DFT results

When a surface Co atom (bonded to 7 Si, and to P of the adsorbate; 0.4 Å below the adsorbate-free surface's top heavy atom) beside intact adsorbed PH3 on clean CoSi$_2$(111) surface with Si–Co–Si trilayer termination (surface coverage 0.91 nm⁻²) is calculated with RPBE ΔSCF on r²SCAN+rVV10 geometries (remark: its lab check passed, but had no case like this), the core-level Co 2p3/2 binding-energy shift (relative to the substrate's own line) is 0.05 eV.

We ran RPBE ΔSCF on r²SCAN+rVV10 geometries on a Co atom (in C10H8Co; bonded to 10 C, and to Co of the surface) of reacted CoCp2 (split into C10H8Co (on Co) and 2 × H (on Co)) on pristine cobalt (0001) substrate (surface coverage 1.19 nm⁻²) (remark: its lab check passed, but had no case like this; other products may be lower; less sure for a transition metal in a compound) and found that its core-level Co 2p3/2 binding-energy shift (relative to the substrate's own line) is 1.18 eV.